Simulation summary

| Formula | Symmetry | Case | Functional | Remark | Result |
|---|---|---|---|---|---|
| Hf3GeO8 | I-42m, No. 121 | substitutional fluorine impurity at the oxygen site, 8i, frac. coords. 0.2 0.2 0.16, growth conditions minimizing the defect's E_form | r2SCAN with HSE06 band edges | further charges may be stable | formation energy with Fermi level at valence band top (charge +1) -2.89 eV |
| Rb2SrThS4 | P2/m, No. 10 | substitutional niobium impurity at the thorium site, under the most favorable growth conditions for the defect | r2SCAN+rVV10 with HSE06 band edges | further charges may be stable | formation energy with Fermi level at valence band top (charge +1) -0.03 eV; formation energy with Fermi level at valence band top (charge 0) 1.54 eV; formation energy with Fermi level at valence band top (charge -1) 4.11 eV; formation energy with Fermi level at valence band top (charge -2) 7.33 eV |